rhombohedral Ni<sub>4</sub>Be<sub>4</sub>P [R3m] | r2SCAN | electrical resistivity due to phonon scattering at room temperature in the direction of highest conductivity, calculated with r²SCAN: 12.20 μΩ·cm | resistivity anisotropy ρ<sub>max</sub>/ρ<sub>min</sub> (r2SCAN): 1.34 | r2SCAN electron-phonon resistivity at 77 K in the Ziman approximation: 1.18 μΩ·cm | r2SCAN relative temperature coefficient of the electron-phonon resistivity, d(ln ρ)/dT, at room temperature: 0.426 % per K | Drude mean free time of electrons at room temperature from the r2SCAN functional: 15.8 fs | plasma energy ħω_p (r2SCAN): 4.82 eV
trigonal SrZnO<sub>2</sub> [P3m1] | r2SCAN | magnetization M: 0.0 μB/atom